First-principles data

Crystal; Symmetry; Theory; Net magnetic moment [μB/atom]
Na2CdO2; P2_1/c, #14; HSE06 hybrid DFT; 0.0
Tl2CoCl4; Pnma, #62; r2SCAN+U+rVV10; 0.0
Zr4Ge3As; Pm-3m, #221; DFT (PBE); 0.0
CrThN2H; P4_2/mnm, #136; r2SCAN+rVV10; 0.0
Cs2NaLaI6; Fm-3m, #225; HSEsol; 0.0
ScAsO3; R3m; r2SCAN meta-GGA; 0.0
Fe7PtN; I-4m2, #119; r2SCAN meta-GGA; 2.3
PbS2O6; R-3, #148; r2SCANh; 0.0
K2LiCuTe2; P-4m2; r2SCAN+rVV10; 0.0
Ca4OF6; P6_3mc, #186; r2SCAN+rVV10; 0.0
Li5Cr3O8; F222, #22; r2SCAN meta-GGA; 0.4
Na4NiOF4; R3m, #160; r2SCAN+U; 0.0
α-CuGaO2; -; r2SCAN+rVV10; 0.0
CaY3Au6; P4/mmm; r2SCAN meta-GGA; 0.0
TaNiB2; Pnma, #62; r2SCAN meta-GGA; 0.0
VRuP; P-62m, #189; r2SCAN meta-GGA; 0.0
Ag2MnV2O8; P1; r2SCAN+U; 0.0
Sc2Rh5CuB2; P4/mmm, #123; r2SCAN meta-GGA; 0.0
K2(AsF6)F; C2/m, #12; r2SCAN meta-GGA; 0.0
KWPN4; I-4, #82; DFT (PBE); 0.0
HfSe2; P42/mnm; r2SCAN meta-GGA; 0.0
Tl2HSBr; P2_1/m, #11; r2SCAN+rVV10; 0.0
Sc4Ni5Sn4; P-43m, #215; DFT (PBE); 0.0
Ni2CdIn; Fm-3m; r2SCAN meta-GGA; 0.0